Computed values

monoclinic Mg2V3O8 in #12 / r2SCAN / cell parameter a 10.55 Å / b-axis lattice constant 5.724 Å / length of lattice vector c 4.784 Å / crystal density 4.092 g/cc / average nearest-neighbor distance 1.874 Å / ∠(a, c) of the conventional cell 112.3 deg